First-principles data

Formula  Space group  Theory  Remark  E_form [eV per atom]
Al4GaIr5  No. 123  BEEF-vdW  -  -0.8
ZnTl2SnAs4  I-42m  DFT-HSE06  -  -0.1
PbGeSi3  R3m  PET-MAD-S 1.6 (machine-learned potential)  -  0.2
Zn3Mg2Te5  No. 139  DFT-r2SCAN  -  -0.5
TeSe2  R-3m  DFT-r2SCAN  doubtful: it includes the strain energy of another functional's geometry  0.0
Cd5S3Te2  No. 119  DFT-PBEsol  -  -0.5
Al2CaS4  No. 97  DFT-HSE06  -  -1.5
Al4SrBaO8  No. 162  DFT-r2SCAN  -  -3.3
Sr3Ra3Se2O4  No. 2  mBEEF  doubtful: it includes the strain energy of another functional's geometry  -2.5
SrNi2Ga3  P6/mmm  DFT-r2SCAN  -  -0.4
BaLa2InN  P4/mmm  DFT-HSE06  -  -0.7
MoSi2C3  No. 156  DFT-HSE06  doubtful: it includes the strain energy of another functional's geometry  0.1
Ag3Tl3TeSe5  Cm  DFT-r2SCAN  -  -0.2
NiCsH  No. 63  DFT-r2SCAN  -  0.1
VZr2Si2  No. 127  r2SCAN+SOC  -  -0.8
Al2NP  No. 160  DFT-PBEsol  -  -0.7
Lu2AsTe  R3m  SevenNet-0 (machine-learned potential)  -  -1.3
Cd5SSe4  No. 160  SevenNet-l3i5+D3(BJ) (machine-learned potential)  -  -0.6
RbPSe3  Immm  MACE-MPA-0 (machine-learned potential)  -  -0.6
CdTi2Mo  P4/mmm  DFT-HSE06  doubtful: it includes the strain energy of another functional's geometry  -0.1
Si3As4  No. 176  r2SCAN+SOC  -  0.2
Sn2HfO6  No. 8  DFT (LDA)  doubtful: it includes the strain energy of another functional's geometry  -2.6
CaHfPt2Al  I-4m2  DFT-PBEsol  -  -0.9
CuZrHf  No. 129  MACE-MPA-0 (machine-learned potential)  -  -0.2